DFT results

r2SCAN+rVV10 gives NH2 adsorbed on bare Mo(110) (coverage 0.89 per nm², intact) (remark: this method missed its lab check) an E_ads (negative for stable adsorption) of -3.79 eV. ωB97M-V//r2SCAN+rVV10 gives Pt(MeCp)Me3 adsorbed on a free monolayer of MoS2, with one top S in 16 missing (molecular adsorption, coverage 0.72 nm⁻²) (remark: not checked against measurements; a bond of the surface opens) an E_ads (negative for stable adsorption) of -0.80 eV. r2SCAN+rVV10//rev-vdW-DF2 gives HCl on Al-terminated θ-CuAl2(001) with 5.5 preadsorbed Cl atoms per nm² (1.46 nm² surface supercell) (remark: the same calculation in rev-vdW-DF2 missed its lab check on clean surfaces; an adsorbed state may be short-lived) an adsorption energy (negative values indicate binding) of -0.39 eV. rev-vdW-DF2//r2SCAN+rVV10 predicts that TiCl4 adsorbed on fluorinated hexagonal La2O3(0001), with 15.0 F per nm² (molecular adsorption, coverage 0.83 nm⁻²) (remark: not checked against measurements; one of several forms of this termination; the surface is metastable, as it has a lower form) has an E_ads (negative for stable adsorption) of -0.68 eV. r2SCAN+rVV10 predicts that CO adsorbed on bare β-Mo2N(001) (coverage 0.69 per nm², intact) (remark: this method missed its lab check; the surface is metastable, as it has a lower form) has an E_ads (negative for stable adsorption) of -2.03 eV. rev-vdW-DF2 predicts that O2 adsorbed on CsCl-type RuSi(110) with Ru/Si termination (remark: this method missed its lab check) has an adsorption energy (negative values indicate binding) of -1.60 eV and an E_form using H2O gas and H2 gas as references of 3.25 eV. RPBE-D3//r2SCAN+rVV10 gives the SF4 adsorption complex on OH-covered amorphous SiO2, with 4.1 OH groups/nm² (molecular adsorption, coverage 0.69 nm⁻²) (remark: the same calculation in r2SCAN+rVV10 missed its lab check; one small patch, and a learned potential made the glass; the surface is metastable, as it has a lower form) an E_ads (negative for stable adsorption) of -0.49 eV. optB88-vdW//rev-vdW-DF2 predicts that the cyclic adsorbate CH2CH2CH2CH2CHCH on the Si termination of TiSi(210) (lattice constants a > c > b) (remark: the same calculation in rev-vdW-DF2 missed its lab check) has an adsorption energy (negative values indicate binding) of -0.90 eV and an E_form using CH4 gas and H2 gas as references of 4.31 eV. RPBE-D3//r2SCAN+rVV10 predicts that NH3 on the fluorinated rutile TiO2(110) surface carrying 5.2 terminal and 5.2 bridging F atoms per nm² (molecular adsorption, coverage 0.87 nm⁻²) (remark: not checked against measurements; depends on the slab's thickness; the surface is metastable, as it has a lower form) has an E_ads (negative for stable adsorption) of -0.65 eV. r2SCAN+rVV10 in VASP gives aniline adsorbed on bare monoclinic HfO2(-111) (coverage 0.76 per nm², intact) an E_ads (negative for stable adsorption) of -1.82 eV. rev-vdW-DF2//r2SCAN+rVV10 gives OH adsorbed on freestanding monolayer h-BN (molecular adsorption, coverage 0.74 nm⁻²) (remark: not checked against measurements) an E_ads (negative for stable adsorption) of -0.78 eV. r2SCAN+rVV10 gives PH3 adsorbed on hydroxylated β-Ga2O3(010), with 5.8 terminal OH and 5.8 bridging OH per nm² (coverage 0.73 per nm², intact) (remark: not checked against measurements) an E_ads (negative for stable adsorption) of -0.47 eV. r2SCAN+rVV10 predicts that iPrOH adsorbed on hydroxylated α-Al2O3(0001), with 15.3 bridging OH per nm² (molecular adsorption, coverage 0.73 nm⁻²) (remark: not checked against measurements) has an E_ads (negative for stable adsorption) of -0.82 eV. CCSD(T)-corrected RPA+rSE//r2SCAN+rVV10 predicts that RuO4/Si(100)-(2×1)-Cl (one Cl bonded to each dimer atom) (molecular adsorption, coverage 0.85 nm⁻²) (remark: not checked against measurements; at best metastable, as a reacted form is lower in r2SCAN+rVV10; a bond of the surface opens) has an E_ads (negative for stable adsorption) of -2.30 eV. optB88-vdW//rev-vdW-DF2 gives H2 adsorbed on the Al-terminated Al3Ti(110) surface (remark: the same calculation in rev-vdW-DF2 missed its lab check) an adsorption energy (negative values indicate binding) of -0.06 eV. vdW-DF2 predicts that NH3 adsorbed on TiN(111) with a full monolayer of O at the next N lattice sites and 1/3 ML H bonded to the O (molecular adsorption, coverage 1.08 nm⁻²) (remark: not checked against measurements; an idealized termination) has an E_ads (negative for stable adsorption) of -0.58 eV. rev-vdW-DF2 gives SiH2(NMe2)2 adsorbed on bare RuAl(110) (molecular adsorption, coverage 1.00 nm⁻²) (remark: the same calculation in r2SCAN+rVV10 missed its lab check; at best metastable, as a reacted form is lower in r2SCAN+rVV10) an E_ads (negative for stable adsorption) of -1.72 eV. rev-vdW-DF2 gives C2H4 adsorbed on C49 TiSi2(021) with Si termination (a < c < b setting) (remark: this method missed its lab check) an adsorption energy (negative values indicate binding) of -1.18 eV and an E_form using CH4 gas and H2 gas as references of 1.17 eV. vdW-DF2 predicts that PH3 precursor or reactant on an unpassivated cubic TaN (100) surface, distorted (molecular adsorption, coverage 0.65 nm⁻²) (remark: the same calculation in r2SCAN+rVV10 missed its lab check; the thin slab distorts; the surface is metastable, as it has a lower form) has an E_ads (negative for stable adsorption) of -0.71 eV. optB88-vdW//rev-vdW-DF2 gives HN(CH3)2_ads on ruthenium (0001) (remark: the same calculation in rev-vdW-DF2 missed its lab check) an adsorption energy (negative values indicate binding) of -1.44 eV and a formation energy E_f with respect to gaseous CH4, NH3 and H2 of 0.44 eV. r2SCAN+rVV10//rev-vdW-DF2 gives CoO_ads on cobalt (0001) (remark: the same calculation in rev-vdW-DF2 missed its lab check) an adsorption energy (negative values indicate binding) of -4.98 eV and a formation energy, ΔE_form, using solid Co, H2O gas and H2 gas as references of 0.61 eV. ωB97M-V//r2SCAN+rVV10 predicts that Hf(NEt2)4 adsorbed on Si0.5Ge0.5(100)-(2×1), with one H on each dimer atom (molecular adsorption, coverage 0.41 nm⁻²) (remark: not checked against measurements; one random arrangement of the alloy) has an E_ads (negative for stable adsorption) of -0.98 eV. RPBE-D3//r2SCAN+rVV10 gives BuOH adsorbed on hydroxylated monoclinic ZrO2(-111), with 4.5 bridging OH per nm² (molecular adsorption, coverage 0.75 nm⁻²) (remark: not checked against measurements; a bond of the surface opens) an E_ads (negative for stable adsorption) of -1.28 eV. rev-vdW-DF2//r2SCAN+rVV10 gives the WCl5 adsorption complex on OH-covered amorphous InGaZnO4, with 6.9 OH groups/nm² (molecular adsorption, coverage 0.86 nm⁻²) (remark: not checked against measurements; one small patch, and a learned potential made the glass; the surface is metastable, as it has a lower form; a bond of the surface opens) an E_ads (negative for stable adsorption) of -2.83 eV. r2SCAN+rVV10//rev-vdW-DF2 gives Hdmap adsorbed on Ni-terminated δ-Ni2Si(100) (axes b < a < c) (Hdmap: 1-dimethylamino-2-propanol) (remark: the same calculation in rev-vdW-DF2 missed its lab check) an adsorption energy (negative values indicate binding) of -2.11 eV and a formation energy (gas-phase reference states: CH4, H2O, NH3, H2) of 2.97 eV. ωB97M-V//r2SCAN+rVV10 gives HCl/Cl-covered GaN(0001), 3 Cl per 4 top Ga (molecular adsorption, coverage 0.95 nm⁻²) (remark: not checked against measurements; the slab has an unscreened polarization field) an E_ads (negative for stable adsorption) of -0.19 eV. r2SCAN+rVV10//rev-vdW-DF2 predicts that SiCl2(CH3)2_ads on nickel (111) (remark: the same calculation in rev-vdW-DF2 missed its lab check) has an adsorption energy (negative values indicate binding) of -0.66 eV and a formation energy (gas-phase reference states: CH4, SiH4, HCl, H2) of -2.15 eV. ωB97M-V//r2SCAN+rVV10 predicts that OH/In0.5Ga0.5As(110), clean surface (molecular adsorption, coverage 0.69 nm⁻²) (remark: the same calculation in r2SCAN+rVV10 missed its lab check; the alloy is an ordered stand-in) has an E_ads (negative for stable adsorption) of -2.54 eV. HSE06-D3//r2SCAN+rVV10 gives BuPO3H2 adsorbed on amorphous Si2N2O with 1.7 NH2, 3.4 OH and 3.4 NH per nm² (molecular adsorption, coverage 0.85 nm⁻²) (remark: not checked against measurements; one small patch, and a learned potential made the glass; the surface is metastable, as it has a lower form) an E_ads (negative for stable adsorption) of -1.65 eV. r2SCAN+rVV10 predicts that C2H2 on beta-Si3N4 (0001) having 6.0 NH2/nm² plus 6.0 NH/nm² (molecular adsorption, coverage 0.67 nm⁻²) (remark: not checked against measurements) has an E_ads (negative for stable adsorption) of -0.26 eV. optB88-vdW//rev-vdW-DF2 predicts that CH2CHCCH adsorbed on Al/Ir-terminated IrAl(110) (remark: the same calculation in rev-vdW-DF2 missed its lab check) has an adsorption energy (negative values indicate binding) of -2.68 eV and an E_form using CH4 gas and H2 gas as references of 4.12 eV. r2SCAN+rVV10//rev-vdW-DF2 predicts that H2 adsorbed on Si-precovered Ir(111) with 16.5 Si atoms per nm² (1.03 nm² surface supercell) (remark: the same calculation in rev-vdW-DF2 missed its lab check on clean surfaces; the surface itself rearranges; the layer has a lower arrangement that the search missed; the layer is metastable) has an adsorption energy (negative values indicate binding) of 0.00 eV and a ΔE_ads relative to the clean surface (positive = weaker adsorption) of 0.06 eV.